First-principles data

Mo4Nb3 (R-3m, no. 166); GGA-PBEsol; frequency of the lowest Γ-point optical mode (negative values denote imaginary frequencies): 165.2 cm⁻¹; ρph(300 K) in the ab plane: 4.735 μΩ·cm; phonon-limited resistivity along the c axis at room temperature: 5.736 μΩ·cm; total EPC strength λ: 0.259; electron mean free path (EMFP) at room temperature: 17.59 nm
beta-bismuth tetratitanate, (001) in-plane biaxial strain of +2%, no out-of-plane cell relaxation; PET-OMat-S (machine-learned potential); frequency of the lowest Γ-point optical mode (negative values denote imaginary frequencies): -69.91 cm⁻¹
Au2GaInSeTe3 (P1, no. 1), at 6 gigapascals; GGA-PBEsol; frequency of the lowest Γ-point optical mode (negative values denote imaginary frequencies): 25.80 cm⁻¹
In2Ga2PAs3 (R3m), +1% biaxial strain in the (10-10) plane; r²SCAN; frequency of the lowest Γ-point optical mode (negative values denote imaginary frequencies): 40.24 cm⁻¹
Al2C4Mo3W3 (P3m1, no. 156); GGA-PBEsol; frequency of the lowest Γ-point optical mode (negative values denote imaginary frequencies): 39.70 cm⁻¹
Zn3SnS2Se2 (Cmmm); GGA-PBEsol; frequency of the lowest Γ-point optical mode (negative values denote imaginary frequencies): -83.13 cm⁻¹
CdHg3STe3 (Amm2, no. 38), (001) in-plane biaxial strain of +1.6%, no out-of-plane cell relaxation; GAM; frequency of the lowest Γ-point optical mode (negative values denote imaginary frequencies): 19.03 cm⁻¹
BiLaO6Sr2 (R-3, no. 148), with the lattice vectors of Ca2LaBiO6; HSE; frequency of the lowest Γ-point optical mode (negative values denote imaginary frequencies): 61.13 cm⁻¹
Ga4InSb5 (I-4, no. 82); GGA-PBEsol; frequency of the lowest Γ-point optical mode (negative values denote imaginary frequencies): 59.10 cm⁻¹; directionally averaged lattice thermal conductivity κL at room temperature: 14.28 W/(m·K); lattice thermal conductivity perpendicular to the c axis at room temperature: 14.26 W/(m·K); lattice thermal conductivity in the c direction at room temperature: 14.33 W/(m·K); lattice thermal conductivity (κxx + κyy + κzz)/3 at room temperature with one isotope per element: 14.42 W/(m·K); vs measured: Ga0.8In0.2Sb (alloy, F-43m): thermal conductivity = 0.068 W/(cm K) (polycrystal, 300 K)
CdGeIn2N4 (I-42m, no. 121); r²SCAN; frequency of the lowest Γ-point optical mode (negative values denote imaginary frequencies): 116.7 cm⁻¹; directionally averaged lattice thermal conductivity κL at room temperature: 35.31 W/(m·K); lattice thermal conductivity perpendicular to the c axis at room temperature: 36.67 W/(m·K); lattice thermal conductivity in the c direction at room temperature: 32.60 W/(m·K); lattice thermal conductivity (κxx + κyy + κzz)/3 at room temperature with one isotope per element: 37.23 W/(m·K)
hexagonal-diamond Ge (P63/mmc), +4.5% shear strain between [0001] and [11-20]; DFT-LDA; frequency of the lowest Γ-point optical mode (negative values denote imaginary frequencies): 51.24 cm⁻¹
TaW2 (Cmmm, no. 65); HSEsol; frequency of the lowest Γ-point optical mode (negative values denote imaginary frequencies): 125.2 cm⁻¹
YPd2Ge2 (I4/mmm); GGA-PBEsol; frequency of the lowest Γ-point optical mode (negative values denote imaginary frequencies): 80.10 cm⁻¹
GaMnTi (I4mm, no. 107); r²SCAN; frequency of the lowest Γ-point optical mode (negative values denote imaginary frequencies): 199.8 cm⁻¹
Hf3Te2 (I4/mmm, no. 139), under biaxial strain of +1.5% in the (001) plane; r²SCAN+D3(BJ); frequency of the lowest Γ-point optical mode (negative values denote imaginary frequencies): 57.77 cm⁻¹
HfN4Ti2V (Cmmm, no. 65); GGA-PBEsol; frequency of the lowest Γ-point optical mode (negative values denote imaginary frequencies): 97.93 cm⁻¹